## Sn$_{5}$Sb(010) surface (Cm), 9.1 Å thick
rev-vdW-DF2 results
work function: 4.26 eV

## CoNi4Al5 (P4/mmm), (110) surface, 8.0 Å film
DFT-r2SCAN results
density of states within about 0.2 eV of the Fermi level: 0.526 states/eV per atom

## SrCu2Sb2 (P4/nmm), (110) surface, 4.5 Å film
DFT-PBEsol results
surface energy: 0.65 J/m2

## Li$_{2}$AgSn$_{2}$(001) surface (I4$_{1}$/amd), 9.9 Å thick
DFT-PBE results
density of states within about 0.2 eV of the Fermi level: 0.521 states/eV per atom

## TiNiSi2, (100) film, about 8 Å thick (on the ordered crystal's own axes)
DFT-PBE results
density of states within about 0.2 eV of the Fermi level: 0.451 states/eV per atom

## TiSnSe$_{4}$ (P2/m), sheet, 2 layers thick
DFT (LDA) results
density of states within about 0.2 eV of the Fermi level: 0.231 states/eV per atom

## FePd (iron palladium) (P$\bar{6}$m2)
DFT-PBE results
lattice constant a: 2.724 Å
lattice constant c: 4.329 Å
density: 9.690 g/cm³
mean distance to the nearest neighbour: 2.675 Å
shortest distance between two atoms: 2.675 Å

## ordered Sn$_{0.5}$Ge$_{0.5}$S$_{2}$, sheet
DFT-PBE results
ionization energy: 6.47 eV

## AlBN$_{2}$(010) surface (Pmc2$_{1}$), 10.1 Å thick
DFT-r2SCAN results
mean distance to the nearest neighbour: 1.656 Å
distance between the film's outermost nuclei: 8.132 Å
shortest distance between two atoms: 1.558 Å

## BiSb3S4Te2, sheet
DFT-PBE results
remark: doubtful
ionization energy: 5.99 eV

## InB$_{2}$N$_{3}$ (Cm)
DFT-r2SCAN results
density of states within about 0.4 eV of the Fermi level: 0.081 states/eV per atom

## TaW$_{2}$N$_{3}$ (P$\bar{6}$m2), neutral hydrogen interstitial, 24-site supercell, all Δμ = 0 relative to the elemental phases
TPSS results
remark: doubtful: it includes the strain energy of another functional's geometry
defect formation energy: 1.64 eV